Crystal; Case; Theory; Remark; Calculated mean energy of the minority-spin Bi s level in the gap (above the valence band edge) [eV]; Calculated bottom of the minority-spin Bi s level in the gap (above the valence band edge) [eV]; Calculated top of the minority-spin Bi s level in the gap (above the valence band edge) [eV]; Filling of the minority-spin Bi s level in the gap [%]; Share on Bi of the minority-spin Bi s level in the gap [%]
SnO₂ (tetragonal, P42/mnm) with 6.25% Bi occupancy of the Sn site (1.7×10²¹ cm⁻³); periodic neutral impurities, r2SCAN lattice of the undoped host, spin-orbit coupling neglected; TASK on r2SCAN geometries; "not checked against measurements; its carriers are neither clearly free nor bound"; 2.21; 1.66; 2.35; 1.0; 32
SnO2 (P42/mnm) with Bi on 4.17% of the Sn sites (1.1×10²¹ cm⁻³); periodic array of neutral dopants, at the undoped r2SCAN lattice, no spin-orbit coupling; TASK on r2SCAN geometries; "not checked against measurements; its carriers are neither clearly free nor bound"; 2.18; 1.87; 2.27; 0.0; 32
P42/mnm phase of SnO₂ in which bismuth substitutes for 2.08% of the tin atoms (5.7×10²⁰ dopants per cm³); periodic neutral impurities, r2SCAN lattice of the undoped host, spin-orbit coupling neglected; TASK on r2SCAN geometries; not checked against measurements; 2.16; 1.97; 2.20; 0.0; 31